When Ba2SrRuO6 in R-3, rhombohedral is calculated with DFT (PBEsol), the DOS near EF (about ±0.2 eV) is 0.554 states/eV per atom, the spin polarisation near the Fermi level is 90.07 % and the largest atomic spin magnetic moment is 1.237 μ_B.